Simulation summary

Task: estimate the hybrid DFT (HSE06) result for monoclinic Bi4MnSe7 in C2/m, no. 12.
Answer: calculated electronic band gap 1.27 eV